Calculated properties

1. IrRhZn4Si2 [P-6m2]: r2SCAN+SOC density of states within about 0.2 eV of the Fermi energy 0.174 states/eV per atom
2. Al2AuZr, slab model of the (001) surface, about 13 Å thick (on the ordered crystal's own axes), with Ga for the outermost Al: DFT-r2SCAN density of states within about 0.2 eV of the Fermi energy 0.585 states/eV per atom
3. GaZr2(10-10) [No. 194], 12.5 Å film: DFT-r2SCAN density of states within about 0.2 eV of the Fermi energy 1.155 states/eV per atom
4. Co2GaGe [No. 225]: r2SCAN-L density of states within about 0.2 eV of the Fermi energy 0.347 states/eV per atom, average band velocity magnitude at EF 5.615 10⁵ m/s, spin polarisation in the vicinity of the Fermi level 33.20 %, maximum local spin moment 0.695 μB
5. Mo4Ta5(100) [No. 139], 14.5 Å film: DFT-HSE06 density of states within about 0.2 eV of the Fermi energy 0.574 states/eV per atom
6. GaMg2Ru(10-10) [No. 194], 14.9 Å film: DFT-r2SCAN density of states within about 0.2 eV of the Fermi energy 0.551 states/eV per atom
7. Co2CuNi(11-20) [No. 160], 7.4 Å film: DFT-r2SCAN density of states within about 0.2 eV of the Fermi energy 0.751 states/eV per atom, spin polarisation in the vicinity of the Fermi level -59.55 %, maximum local spin moment 2.077 μB
8. MoNi4 [I4/m], (101) surface, 8.9 Å film: DFT-r2SCAN density of states within about 0.2 eV of the Fermi energy 0.991 states/eV per atom